Computed values

Crystal  Symmetry  System  Theory  Remark  Result  expt.
NaAlGe2O6  R3  -  NEVPT2  -  Cr³⁺ ⁴T2 band energy 1.97 eV; Cr³⁺ ⁴T1(F) band energy 2.96 eV  -
BiSrS2F  P4/nmm, no. 129  -  r2SCAN+rVV10  -  enthalpy of formation -2.03 eV atom⁻¹  -
CuAlS2 (copper aluminium disulphide)  Pmc21, no. 26  -  r2SCAN+rVV10  -  theoretical density 3.53 g/cm3; decomposition energy ΔEd (compound minus competing phases) 13 meV atom⁻¹; cohesive energy of the solid 4.46 eV atom⁻¹  CuAlS2 (chalcopyrite, I-42d): density 3.47 g/cm³
Ru(0001) with a lattice strain of −1.5% (140 °C, 100 Pa)  -  -  VASP (RPBE)  counted from water less hydrogen  ΔE_O -0.16 eV  -
Zr on nitride planes Al·Al·Al·Al·Al·Al·Ga·Ga·Ga on GaN at −1.5% strain, In in channel plane 2  -  -  DFT-PBEsol  planes in order from the GaN  sheet carrier concentration 12.4 10¹²/cm²; ⟨ΦB⟩ 1.61 eV; minimum nitride-plane buckling 0.59 angstrom; 2DEG depth z_2DEG 3.63 angstrom; intersubband energy separation ΔE 0.962 eV  -
CsVO4H2  Fdd2, no. 43  -  DD-r2SCANH with spin-orbit coupling  -  computed energy band gap 7.83 eV  -
beryllium-doped BAs with a dopant concentration of 10^18.8 cm⁻³, annealed at 575 °C after growth at 900 °C, an anion share of 0.5 and a hydrogen partial pressure of 10^−3 bar  -  -  Ours   (r2SCAN)  in holes, at the solubility limit  log10 doping limit (cm⁻³) 19.52  -
germanium (dopant: gallium, concentration: 10^20.63 atoms/cm³, growth temperature: 700 °C)  -  -  Ours   (r2SCAN)  -  log10 p (cm^-3) 20.63; log10 dopant solubility [cm^-3] 20.82  -
In2O3: In2O3 with 3 O removed, in charge state +2, structure 693f3b  -  -  DFT-r2SCAN  -  energy relative to the initial configuration -0.31 eV  -
NaScSe2  R-3m  -  r2SCAN+rVV10  -  net spin moment 0.00 Bohr magnetons per atom  -
CoTiGe  Pnma, no. 62  interstitial oxygen atom  DFT-r2SCAN  -  binding energy for single-O insertion 1.66 eV; ΔV on adding one O atom 7.0 Å^3; change in the cell's net magnetic moment due to a single oxygen interstitial 0.05 μ_B  -
inverse perovskite InSc3N  -  -  r2SCAN+rVV10  -  enthalpy of formation -1.31 eV atom⁻¹  -
Ir3ThSi2  P6/mmm, no. 191  -  r2SCAN+rVV10  -  enthalpy of formation -0.99 eV atom⁻¹  -
silicon (dopant: gallium, concentration: 10^19.1 atoms/cm³, growth temperature: 950 °C)  -  -  HSE (25% exact exchange in Si, 33% in Ge) defect energies in mass action  an upper limit  common logarithm of the compensating charge per cubic centimetre 12  -
wurtzite AlP  P63mc  -  HSE06+D3  -  enthalpy of formation -0.68 eV atom⁻¹  AlP (zincblende, F-43m): formation enthalpy -164.4 kJ/mol (298.15 K)
OV (q = 0) with three side-site C atoms in zinc-blende SiC under applied strain components of −1.5%, −1.5% and +1%  -  -  ΔSCF r2SCAN with Berry-phase dipoles  -  Stark difference dipole along z -0.878 D  -